Calculated properties

Calculations on trigonal NaRhS2 in No. 164 with r2SCAN+D3(BJ)-ATM yield a directionally averaged hole effective mass (harmonic mean) of 1.336 m_0.

With TASK, we obtain for trigonal Br6NaRb2Rh in No. 164 a directionally averaged hole effective mass (harmonic mean) of 3.778 m_0.

Calculations on monoclinic Cs2MgPbS3Se in No. 8 with r²SCAN yield a directionally averaged hole effective mass (harmonic mean) of 0.780 m_0, a highest Γ-point phonon frequency of the simulation cell of 320.7 cm-1 and a mixing enthalpy with respect to I-42m Cs2MgPbSe4 and I-42m Cs2MgPbS4 of 2.109 meV per atom.

Calculations on Na5CuSb2 in R-3m with r²SCAN yield a directionally averaged hole effective mass (harmonic mean) of 0.492 m_0.

With PBEsol, we obtain for tetragonal ordered KAl0.5In0.5Te2 in No. 121 a directionally averaged hole effective mass (harmonic mean) of 0.597 m_0, a G_H of 12.25 GPa, a VRH Young's modulus of 30.51 GPa, a C11 of 32.82 GPa and a C12 of 12.62 GPa.

Calculations on monoclinic AuCsRbSb in No. 11 with r2SCAN+rVV10 yield a directionally averaged hole effective mass (harmonic mean) of 1.346 m_0.

With MS-PBEl, we obtain for rhombohedral CLaSSc in No. 160 a directionally averaged hole effective mass (harmonic mean) of 0.497 m_0.

With LDA, we obtain for monoclinic ordered AgAlTe0.5S1.5 in No. 5 a directionally averaged hole effective mass (harmonic mean) of 0.410 m_0.

With LDA, we obtain for monoclinic Br2ClInSr in No. 11 (remark: doubtful) a directionally averaged hole effective mass (harmonic mean) of 5.001 m_0.

Calculations on monoclinic ordered Cd0.5Hg0.25Mg0.25S0.25Se0.75 in No. 6 with HISS yield a directionally averaged hole effective mass (harmonic mean) of 0.351 m_0 and a mixing enthalpy with respect to Pm Cd3MgSSe3 and Pm Hg3MgSSe3 of 2.522 meV per atom.

Calculations on monoclinic InK3O6Tl2 in No. 12 with r²SCAN (remark: doubtful) yield a directionally averaged hole effective mass (harmonic mean) of 1.781 m_0.

Calculations on cubic BaCaO6RaS in No. 216 with r²SCAN (remark: doubtful) yield a directionally averaged hole effective mass (harmonic mean) of 2.303 m_0.

With r²SCAN, we obtain for rhombohedral ordered Zn0.75Cd0.25O2 in No. 148 a directionally averaged hole effective mass (harmonic mean) of 1.141 m_0, a highest Γ-point phonon frequency of the simulation cell of 873.4 cm-1 and a mixing enthalpy with respect to Pa-3 ZnO2 and Pa-3 CdO2 of 19.46 meV per atom.

Calculations on orthorhombic ordered Ga0.5Al0.5BAs2 in No. 38 with PBEsol yield a directionally averaged hole effective mass (harmonic mean) of 0.186 m_0, a G_H of 64.10 GPa, a VRH Young's modulus of 157.4 GPa, a Poisson's ratio from the Hill-averaged bulk and shear moduli of 0.228 and a Vickers hardness (empirical model) of 9.679 GPa.

With LDA, we obtain for tetragonal CuGeS4Y in No. 82 a directionally averaged hole effective mass (harmonic mean) of 1.269 m_0.

Calculations on monoclinic CsHI2 in No. 15 with r2SCAN+rVV10 yield a directionally averaged hole effective mass (harmonic mean) of 1.019 m_0.

With r²SCAN, we obtain for tetragonal Cd2Se4Sn in No. 121 a directionally averaged hole effective mass (harmonic mean) of 0.415 m_0.

Calculations on triclinic ordered AuInTe0.5Se1.5 in No. 1 with PBEsol yield a directionally averaged hole effective mass (harmonic mean) of 0.399 m_0, a G_H of 10.24 GPa, a VRH Young's modulus of 26.78 GPa, a highest Γ-point phonon frequency of the simulation cell of 224.1 cm-1, a mixing enthalpy with respect to P1 AuInTe2 and P1 AuInSe2 of 4.756 meV per atom and a Poisson's ratio from the Hill-averaged bulk and shear moduli of 0.307.

Calculations on tetragonal ClFRb in No. 139 with LDA yield a directionally averaged hole effective mass (harmonic mean) of 2.843 m_0.

Calculations on tetragonal ordered Mg0.2Cd0.8S in No. 82 with PBEsol+D3(BJ) yield a directionally averaged hole effective mass (harmonic mean) of 0.380 m_0.

With r2SCAN+rVV10, we obtain for monoclinic CaCdO8Sn3 in No. 8 (remark: doubtful) a directionally averaged hole effective mass (harmonic mean) of 2.381 m_0.

Calculations on monoclinic AuCl2HRb4 in No. 10 with r²SCAN (remark: doubtful) yield a directionally averaged hole effective mass (harmonic mean) of 3.960 m_0.

With LDA, we obtain for trigonal Al5N6Sc in No. 156 (remark: doubtful) a directionally averaged hole effective mass (harmonic mean) of 1.343 m_0.

With PBEsol, we obtain for tetragonal Al2MgSe4 in No. 82 a directionally averaged hole effective mass (harmonic mean) of 1.008 m_0, a G_H of 18.80 GPa, a VRH Young's modulus of 47.97 GPa, a C11 of 51.67 GPa and a C12 of 22.41 GPa.

With optPBE-vdW, we obtain for triclinic ordered SiSbTe2.5Se0.5 in No. 1 a directionally averaged hole effective mass (harmonic mean) of 0.655 m_0, a highest Γ-point phonon frequency of the simulation cell of 478.5 cm-1 and a mixing enthalpy with respect to R-3 SiSbTe3 and R-3 SiSbSe3 of 2.858 meV per atom.

With PBEsol+U, we obtain for orthorhombic Ba2CdO3 in No. 71 a directionally averaged hole effective mass (harmonic mean) of 1.219 m_0.

Calculations on trigonal BaHfO8Sb2 in No. 164 with r²SCAN (remark: doubtful) yield a directionally averaged hole effective mass (harmonic mean) of 2.662 m_0.

Calculations on tetragonal BPSi2 in No. 122 with v2-sregTM yield a directionally averaged hole effective mass (harmonic mean) of 0.298 m_0.

With SCAN+rVV10, we obtain for monoclinic Br5ClPb2Zn in No. 8 a directionally averaged hole effective mass (harmonic mean) of 1.066 m_0.

Calculations on monoclinic Ba4F2O3 in No. 12 with PBEsol+D3 (remark: doubtful) yield a directionally averaged hole effective mass (harmonic mean) of 2.801 m_0.

Calculations on orthorhombic ordered BaScAgS2Te0.5Se0.5 in No. 38 with vdW-DF (remark: doubtful) yield a directionally averaged hole effective mass (harmonic mean) of 0.595 m_0.

With r2SCAN+D3(BJ), we obtain for monoclinic Cl6MgV2 in No. 12 (remark: not the ground state; doubtful) a directionally averaged hole effective mass (harmonic mean) of 5.508 m_0.